{"compound": "YMn2Co2", "space_group": "I4/mmm", "method": "TM", "remark": "not the ground state", "DOS near EF (about ±0.2 eV) [states/eV per atom]": 1.204, "spin polarisation in the vicinity of the Fermi level [%]": 45.98, "maximum site-projected spin moment [μ_B]": 2.382}
{"compound": "Ni5PtCoMn3", "space_group": "Pm", "method": "BEEF-vdW", "DOS near EF (about ±0.2 eV) [states/eV per atom]": 0.981, "spin polarisation in the vicinity of the Fermi level [%]": -9.64, "maximum site-projected spin moment [μ_B]": 3.323}
{"compound": "Cu2Ni5V", "space_group": "I4/mmm", "system": "(001) in-plane biaxial strain of +2.4%", "method": "PBEsol", "DOS near EF (about ±0.2 eV) [states/eV per atom]": 0.643, "E(ε) − E(0) [meV per atom]": 7.371, "mean in-plane normal stress in the tension-positive convention [GPa]": 4.421}
{"compound": "Ga2Cu2YBa", "space_group": "P-3m1", "system": "+2.4% [1-100] uniaxial strain", "method": "PBEsol+SOC", "DOS near EF (about ±0.2 eV) [states/eV per atom]": 0.688}
{"compound": "Bi2Pb5O2", "space_group": "P4/mmm", "method": "r²SCAN", "DOS near EF (about ±0.2 eV) [states/eV per atom]": 0.054}
{"compound": "HgMnH6", "space_group": "C2/m", "method": "LDA", "DOS near EF (about ±0.2 eV) [states/eV per atom]": 0.176, "spin polarisation in the vicinity of the Fermi level [%]": -45.02, "maximum site-projected spin moment [μ_B]": 2.840}
{"compound": "BaNiPb2", "space_group": "Cmcm", "system": "-0.5% uniaxial strain along [100]", "method": "PBEsol", "DOS near EF (about ±0.2 eV) [states/eV per atom]": 0.685, "E(ε) − E(0) [meV per atom]": 0.116, "uniaxial normal stress (compression negative) [GPa]": -0.275}
{"compound": "Hf2LiCl6", "space_group": "P-31m", "system": "at a pressure of 1 GPa", "method": "r²SCAN", "DOS near EF (about ±0.2 eV) [states/eV per atom]": 0.779}
{"compound": "HfSb", "space_group": "P4/nmm", "method": "r²SCAN", "DOS near EF (about ±0.2 eV) [states/eV per atom]": 0.522, "Fermi-surface average of vF [10⁵ m/s]": 5.405, "structural energy difference relative to the P63/mmc form [meV per atom]": 21.72}
{"compound": "MgCa4Sr", "space_group": "P4/mmm", "method": "HSE06", "DOS near EF (about ±0.2 eV) [states/eV per atom]": 0.810, "G_Hill [GPa]": 9.79, "polycrystalline Young's modulus (Hill) [GPa]": 24.70, "elastic modulus C11 [GPa]": 30.22, "elastic modulus C12 [GPa]": 8.25, "elastic modulus C13 [GPa]": 15.14}
{"compound": "CeAu2Si2", "space_group": "I4/mmm", "method": "PBEsol", "remark": "doubtful", "DOS near EF (about ±0.2 eV) [states/eV per atom]": 1.675}
{"compound": "Pt4Al5Ge", "space_group": "Cmmm", "method": "rMS-RPBEl", "DOS near EF (about ±0.2 eV) [states/eV per atom]": 0.295}
{"compound": "AlNbTi2", "space_group": "P4/mmm", "method": "r²SCAN", "DOS near EF (about ±0.2 eV) [states/eV per atom]": 0.997, "Fermi-surface average of vF [10⁵ m/s]": 3.589, "G_Hill [GPa]": 53.55, "polycrystalline Young's modulus (Hill) [GPa]": 140.9, "elastic modulus C11 [GPa]": 168.6, "elastic modulus C12 [GPa]": 125.7}
{"compound": "ZrAgSn", "space_group": "I4/mmm", "system": "on the lattice of ZrAgGe", "method": "PBEsol", "DOS near EF (about ±0.2 eV) [states/eV per atom]": 0.287}
{"compound": "Au3PO4", "space_group": "P-43m", "method": "vdW-DF2", "DOS near EF (about ±0.2 eV) [states/eV per atom]": 0.280}
{"compound": "Cu2As2O2SSe", "space_group": "P4mm", "method": "r2SCAN+D3(BJ)", "DOS near EF (about ±0.2 eV) [states/eV per atom]": 0.134}
{"compound": "CuSb", "space_group": "P21/m", "system": "at a pressure of 4 GPa", "method": "rMS-RPBEl", "DOS near EF (about ±0.2 eV) [states/eV per atom]": 0.389, "Fermi-surface average of vF [10⁵ m/s]": 10.03}
{"compound": "AlB2", "space_group": "P6/mmm", "method": "LDA", "DOS near EF (about ±0.2 eV) [states/eV per atom]": 0.122}
{"compound": "A15 Cr3Ge", "system": "-0.5% [111] uniaxial strain", "method": "mBEEF", "DOS near EF (about ±0.2 eV) [states/eV per atom]": 0.699, "E(ε) − E(0) [meV per atom]": 0.338, "uniaxial normal stress (compression negative) [GPa]": -1.697}
{"compound": "In3Te2", "space_group": "R-3m", "system": "at a pressure of 3 GPa", "method": "r²SCAN", "DOS near EF (about ±0.2 eV) [states/eV per atom]": 0.293}
{"compound": "Cu2Co", "space_group": "P-3m1", "method": "mBEEF", "DOS near EF (about ±0.2 eV) [states/eV per atom]": 0.568, "Fermi-surface average of vF [10⁵ m/s]": 5.013, "spin polarisation in the vicinity of the Fermi level [%]": -51.61, "maximum site-projected spin moment [μ_B]": 1.839}
{"compound": "Hf5N4", "space_group": "I4/m", "system": "-3.6% biaxial strain in the (110) plane, other dimensions held", "method": "PBEsol", "remark": "doubtful: the k-mesh, or the interpolation on it, may be too coarse", "DOS near EF (about ±0.2 eV) [states/eV per atom]": 0.413}
{"compound": "PtMn2", "space_group": "P-3m1", "system": "at a pressure of 20 GPa", "method": "r²SCAN", "DOS near EF (about ±0.2 eV) [states/eV per atom]": 0.680, "spin polarisation in the vicinity of the Fermi level [%]": -61.08, "maximum site-projected spin moment [μ_B]": 3.725}
{"compound": "W2CoPtNi2", "space_group": "P4mm", "method": "PBEsol", "DOS near EF (about ±0.2 eV) [states/eV per atom]": 1.062, "spin polarisation in the vicinity of the Fermi level [%]": -22.95, "G_Hill [GPa]": 106.1, "polycrystalline Young's modulus (Hill) [GPa]": 281.9, "elastic modulus C11 [GPa]": 468.6, "elastic modulus C12 [GPa]": 160.4}
{"compound": "PtCu5In4", "space_group": "P3m1", "system": "on the lattice of PtCu5Al4", "method": "HSE06", "DOS near EF (about ±0.2 eV) [states/eV per atom]": 0.246}
{"compound": "ordered TaW0.8Mo0.2", "space_group": "P4/mmm", "system": "-3% [110] uniaxial strain", "method": "WC", "DOS near EF (about ±0.2 eV) [states/eV per atom]": 0.649}
{"compound": "Co4EuAs3", "space_group": "P4/mmm", "system": "at the lattice parameters of EuCo4P3", "method": "PBEsol+SOC", "DOS near EF (about ±0.2 eV) [states/eV per atom]": 0.624, "maximum site-projected spin moment [μ_B]": 6.419, "maximum magnitude of the site-projected orbital moment [μ_B]": 0.324}
{"compound": "SnSe2", "space_group": "R-3m", "system": "under uniaxial strain of +3% in the [11-20] direction, other dimensions fixed", "method": "rev-vdW-DF2", "DOS near EF (about ±0.2 eV) [states/eV per atom]": 0.169, "Fermi-surface average of vF [10⁵ m/s]": 2.381, "E(ε) − E(0) [meV per atom]": 6.555, "uniaxial normal stress (compression negative) [GPa]": 2.544}
{"compound": "Sn2Cd2Sr", "space_group": "P21/m", "method": "PBEsol", "DOS near EF (about ±0.2 eV) [states/eV per atom]": 0.213, "G_Hill [GPa]": 19.12, "polycrystalline Young's modulus (Hill) [GPa]": 50.57, "ν (Hill average)": 0.323, "longitudinal wave speed cL in a polycrystal [km s⁻¹]": 3.308, "aggregate shear-wave velocity VS [km s⁻¹]": 1.693}
{"compound": "Mo5Ta2Ti", "space_group": "I4/mmm", "method": "r²SCAN", "DOS near EF (about ±0.2 eV) [states/eV per atom]": 0.767}
{"compound": "InTe2", "space_group": "P-3m1", "system": "-0.5% biaxial strain in the (10-10) plane", "method": "LDA", "DOS near EF (about ±0.2 eV) [states/eV per atom]": 0.522, "Fermi-surface average of vF [10⁵ m/s]": 8.344, "E(ε) − E(0) [meV per atom]": 0.307, "mean in-plane normal stress in the tension-positive convention [GPa]": -0.345}
{"compound": "ZnAu6Nb", "space_group": "P4/mmm", "method": "PBEsol", "DOS near EF (about ±0.2 eV) [states/eV per atom]": 0.476, "elastic modulus C11 [GPa]": 152.7, "elastic modulus C12 [GPa]": 165.7, "elastic modulus C13 [GPa]": 149.4, "elastic modulus C33 [GPa]": 257.6, "elastic modulus C44 [GPa]": 51.55}